AuBaInSr (Amm2, orthorhombic)
functional: r²SCAN
average Bader volume per Ba atom: 32.6 Å3
average Bader volume per Sr atom: 24.2 Å3
average Bader volume per Au atom: 42.1 Å3
average Bader volume per In atom: 42.8 Å3

O4STe (C2/c, monoclinic)
functional: r²SCAN+rVV10
2p-projected electron count per O site in the occupied bands: 4.8
centroid of the occupied O 2p PDOS (E_VBM = 0): -3.20 eV